First-principles data

[PET-OMat-S (machine-learned potential)] ordered W₁.₅Mo₀.₅Cr (No. 123) (remark: without LO-TO splitting): highest phonon wavenumber at q = 0 (without LO–TO splitting) = 309 cm-1
[PBEsol] Cd₃Zn₃S₅Se (No. 1), lithium-for-zinc substitution (Li_Zn) (site 1 of 3), 1 in 6: substitutional energy = 0.04 eV
[PBEsol] (100) CdC₄N₂H₄Cl₂ surface (No. 12), 17.3 Å film: IP = 6.41 eV
[TM] (110) VCo₃Ga₂ surface (No. 123), 7.6 Å film: WF = 4.68 eV
[MS-B86bl] In₆AlAs₂Sb₅ (No. 8), neutral indium-on-antimony antisite defect (In_Sb) (site 1 of 5), 42-atom cell (remark: doubtful): net spin magnetisation per cell = 0.307 μ_B, highest spin moment of any atom = 0.040 μ_B
[HSE12s] Li₂TeI₆ (No. 148), sheet, 2 layers: calculated energy gap = 2.74 eV
[PBEsol] Mg₃CuAl₃Ge₂ (No. 189): lowest optical phonon frequency at Γ (imaginary shown as negative) = 114.3 cm-1
[r2SCAN] (001) Hf₂Sb surface (No. 139), 9.4 Å film: E_surf = 2.51 J/m^2
[r2SCAN] (112̄0) MgCdHg₃S₅ surface (No. 160), 6.2 Å film: E_surf = 0.40 J/m^2
[HISS] Ti₃Pt₂Zn (No. 51), vanadium-for-titanium substitution (next to 4 Pt, 4 Ti and 4 Zn), 1 in 12 (remark: doubtful): net spin magnetisation per cell = 10.58 μ_B
[GAM] BaCu₂Si (No. 166), neutral silicon-on-copper antisite defect (Si_Cu), 32-atom cell: density of states within about 0.4 eV of the Fermi energy = 0.413 states/eV per atom
[PET-OMat-S (machine-learned potential)] InGa4Al3P8 (P-42m), S substituting for P (next to 1 Al, 2 Ga and 1 In), 1 in 16: substitutional energy = -0.25 eV
[WC] ScSi₂TaO₈ (No. 82), neutral vacant oxygen site (Va_O) (site 2 of 2), 24-atom cell: calculated widest DOS gap near the Fermi level E_F = 1.688 eV, calculated gap between the highest occupied and lowest unoccupied levels = 1.688 eV
[r2SCAN] Zr₂PdBi₃ (No. 115): cell parameter a = 4.078 Å, c-axis lattice parameter = 8.751 Å, volumetric mass density = 10.45 g/cm3, mean nearest-neighbour (NN) spacing = 2.995 Å, average distance from Bi to its 5 nearest neighbors = 3.035 Å
[LDA] Y₃AlSe₂ (No. 71): formation energy per atom = -1.42 eV/atom
[r2SCAN] SnGe₂SSe₂ (No. 156), neutral vacant tin site (Va_Sn) (next to 6 Se), 36-atom cell, from the pure elements: defect formation energy = 0.80 eV